Computed values

CuNi2In (I-4m2, tetragonal)
functional: SevenNet-l3i5 (machine-learned potential)
K_0: 135 GPa

AlMoCo10 (R-3, rhombohedral)
functional: SevenNet-l3i5 (machine-learned potential)
K_0: 204 GPa

Cu4Ag2Al9 (P-1)
functional: PET-MAD-S 1.6 (machine-learned potential)
K_0: 98 GPa

SrVFeP2 (I-4m2, tetragonal)
functional: r2SCAN meta-GGA
remark: doubtful
K_0: 72 GPa

Cu3Al2GaSe6 (C2, monoclinic)
functional: rVV10
K_0: 29 GPa

ordered In0.4Ga0.2Al0.4Sb (I-4m2, tetragonal)
functional: r2SCAN meta-GGA
K_0: 50 GPa

TiGeSe4O12 (P-1, triclinic)
functional: MACE-MPA-0 (machine-learned potential)
K_0: 25 GPa

ordered InTe0.5Se0.25S0.25 (R3m, rhombohedral)
functional: rVV10
K_0: 28 GPa

Np (Pnma)
functional: DFT (PBEsol)
K_0: 199 GPa
experiment: bulk modulus = 118 GPa (α, 298 K, high-pressure X-ray diffraction)

CdAlSbTe (R3m, rhombohedral)
functional: SevenNet-l3i5 (machine-learned potential)
K_0: 37 GPa

NiGeO3 (R32, rhombohedral), ordered, space group R32, 88% unlike pairs
functional: DFT (PBEsol)
remark: not the ground state
K_0: 220 GPa

Cu2Zn3Ga3 (R32, rhombohedral)
functional: PET-OMAD-S (machine-learned potential)
K_0: 90 GPa

La4Sn3 (R-3, rhombohedral), lattice fixed to that of La4Zn3
functional: PET-OMAD-S (machine-learned potential)
K_0: 99 GPa

NbCo3Te4 (P-43m, cubic)
functional: PET-OMat-S (machine-learned potential)
K_0: 36 GPa

VRe7 (P4/mmm, tetragonal), lattice fixed to that of VW7
functional: r2SCAN meta-GGA
K_0: 268 GPa

PdCdIn4 (P4/mmm, tetragonal)
functional: PET-OMat-S (machine-learned potential)
K_0: 27 GPa

Pt3Ni2CuAl6 (Cmmm, orthorhombic)
functional: PET-OMat-S (machine-learned potential)
K_0: 162 GPa

Ta7Cr (C2/m)
functional: PET-OMat-S (machine-learned potential)
K_0: 191 GPa

NbV5 (Cmmm, orthorhombic)
functional: r2SCAN meta-GGA
K_0: 185 GPa

LaY2O4 (Cmcm, orthorhombic), lattice fixed to that of LaSc2O4
functional: r2SCAN meta-GGA
K_0: 274 GPa

davemaoite (CaSiO3) (Pm-3m, cubic)
functional: GAM
K_0: 208 GPa
experiment: bulk modulus = 232 GPa (perovskite, X-ray diffraction compression)

KVSe2 (P6_3/mmc, hexagonal), lattice fixed to that of KNbSe2
functional: MACE-MPA-0 (machine-learned potential)
K_0: 45 GPa

Al4B3As7 (Imm2, orthorhombic)
functional: DFT (PBEsol)
K_0: 91 GPa

PdPt4Ni3 (I4/mmm)
functional: r2SCAN meta-GGA
K_0: 231 GPa

RbKZnTe (F-43m)
functional: optB88-vdW
K_0: 15 GPa

Cu3Se2 (R32, rhombohedral), lattice fixed to that of Pd3Se2
functional: r2SCAN meta-GGA
K_0: 39 GPa

Sc4ZrCd5 (P4/mmm, tetragonal)
functional: r2SCAN meta-GGA
K_0: 78 GPa

LaYTa2O8 (C2)
functional: MACE-MPA-0 (machine-learned potential)
K_0: 138 GPa

CaCo2Pb2 (I4/mmm, tetragonal)
functional: DFT (PBEsol)
K_0: 75 GPa

HfCuSn (P6_3/mmc, hexagonal)
functional: PET-OMat-S (machine-learned potential)
K_0: 110 GPa

ordered Zn0.5Cd0.5Se0.25Te0.75 (Amm2, orthorhombic)
functional: MACE-MPA-0 (machine-learned potential)
K_0: 42 GPa

Cd5MgS5Te (P3m1, trigonal)
functional: MACE-MPA-0 (machine-learned potential)
K_0: 46 GPa